Simulation summary

- a-Si3N4 surface bearing 4.3 NH2 groups and 4.3 NH groups per nm², reaction N-H* + MoOF4 → N-MoOF3* + HF at a full inhibitor layer of acetic acid (bound by AcOH + NH2* → C2H3O2* + NH3; 4.3 per nm²), 1.16 nm² periodic slab, gas held at 10 Pa: transition-state theory on rev-vdW-DF2//r2SCAN+rVV10 (remark: not checked against measurements; its edge-sharing tetrahedra may be unusually reactive; one patch of a glass that a learned potential made; the slab has a lower form; with estimated vibrations) Arrhenius activation energy for product desorption into the gas phase at 400 °C 0.41 eV, log10 of the first-order rate constant for desorption of the gaseous product in s⁻¹ at 400 °C 11.1